Computed values

DFT (r2SCAN) predicts that a Zn atom (bonded to 4 O; 3.81 Å from the defect) at an O vacancy (charge 0; the missing O was bonded to 4 Zn; nearest metals Zn at 1.4 Å, Zn at 1.6 Å, Zn at 1.7 Å, Zn at 2.3 Å and Zn at 3.1 Å) in amorphous In-Zn-O with In:Zn = 1:2 (remark: such values missed their lab check; a learned potential made the glass) has a quadrupole coupling C_Q of ⁶⁷Zn of 12.5 MHz and a field-gradient asymmetry η of 0.82.
DFT (r2SCAN) predicts that a Zn atom (bonded to 4 O; 2.79 Å from the defect) at interstitial H (charge -1; as H on metal; nearest metals Zn at 1.8 Å, Zn at 1.8 Å, Zn at 2.6 Å, Zn at 2.8 Å and Zn at 2.8 Å) in amorphous Ga-Zn-O with Ga:Zn = 1:5 (remark: such values missed their lab check; a learned potential made the glass; usually not the lowest form at this charge) has a quadrupole coupling C_Q of ⁶⁷Zn of -22.5 MHz and a field-gradient asymmetry η of 0.45.
LAK on r²SCAN geometries gives a Zn atom (bonded to 4 O; 2.90 Å from the defect) at interstitial H (charge +1; as a hydroxyl; nearest metals Zn at 2.2 Å, Zn at 2.4 Å, Zn at 2.6 Å, Zn at 2.7 Å and In at 2.8 Å) in amorphous In-Zn-O with In:Zn = 1:5 (remark: such values missed their lab check; a learned potential made the glass) a quadrupole coupling C_Q of ⁶⁷Zn of -21.1 MHz.